Computed values

W3C [Pnma]
functional: MACE-MPA-0 (machine-learned potential)
volume: 13.1 Å³ per atom